{"compound": "SnBa3N", "space_group": "P63/mmc, #194", "method": "DFT (r2SCAN)", "net moment [μB per atom]": 0.17}
{"compound": "SnTe8Se7O32", "space_group": "P1", "method": "r2SCANh", "net moment [μB per atom]": 0.00}